First-principles data

KInBr4 (potassium tetrabromoindate) in Pnna, No. 52
functional: G0W0 from r2SCAN
onset energy of fast electron-initiated impact ionization (G0W0): 11.04 eV
one-shot GW band gap adopted for the impact-ionization rate calculation: 5.83 eV
G0W0 onset energy for rapid impact ionization by hot holes: 12.0 eV
G0W0 electron lifetime at 15 eV above the CBM: 1.72 fs

tetragonal spinel cobalt manganite
functional: r²SCAN
shear modulus G: 63 GPa
E-modulus: 166 GPa